First-principles data

According to the RPA on a second structure type (on r2SCAN's orbitals), AgCuI2 (I-42d) has a relative energy of the α-NaFeO2-type form by the RPA of 110 meV per atom and an absolute RPA energy difference from the α-NaFeO2-type form of 110 meV per atom.